We ran rev-vdW-DF2 on the band of the symmetric C-H stretch of CH3 bonded to Si (3 modes per cell) at the reacting site after the step O-H* + SiMe3(NMe2) → O-SiMe3* + HNMe2 on hydroxylated α-cristobalite SiO2(101) (single silanols, 4.9 OH/nm²) (1.6 nm² cell) (remark: the product may have lower forms) and found that its mean bond length ⟨r⟩ of the stretching bonds is 1.103 angstrom.